Q: What does LDA on r2SCAN+rVV10 geometries give for a vacuum-separated ZrO2 (001) slab containing 6 cation planes and constructed from the non-centrosymmetric orthorhombic structure (space group Pca2_1) (polar axis c, with 2 × (OH⁻ added on the positive face and H⁺ added on the negative face) per 27 Å² cell, faces named by its polarization as cut) (remark: not checked against measurements; the film left that phase as it relaxed, and what it became depends on the search; rough, as the bare film leaves this phase)?
A: The energy change from the bare film (per pair of charges put on the faces, taking up H2O, negative if favorable) is -2.851 eV.

Task: estimate the LDA on r2SCAN+rVV10 geometries result for an isolated HfO2(011) slab of 5 cation layers cleaved from the bulk polar orthorhombic Pmn21 phase (indexed on a 3.4 × 5.1 × 3.8 Å cell, 1×2 cell, with 1 × (O²⁻ added on the positive face and O²⁻ taken off on the negative face) per 87 Å² cell) (remark: not checked against measurements; includes the effect of the field from its faces' net charge; it may have no barrier to the lower form; rough, as the bare film leaves this phase; only metastable).
Answer: energy change from the bare film (per pair of charges put on the faces, negative if favorable) 3.633 eV

Task: estimate the r2SCAN+rVV10 result for a vacuum-separated Hf0.5Zr0.5O2 (111) slab containing 5 cation planes and constructed from the non-centrosymmetric orthorhombic structure (space group Pca2_1) (spontaneous polarization along c, Hf/Zr/Hf/Zr plane sequence, top and bottom surfaces each with 2 H2O added per 45 Å²) (remark: this method missed its lab check; includes the effect of the field from its faces' net charge).
Answer: energy change from the bare film (per H2O taken up, negative if favorable) -1.525 eV